Simulation summary

Calculations on Si: silicon with 2 Si removed, in charge state −1, structure e5daef with PBEsol yield an E_rel (start = 0) of -1.29 eV.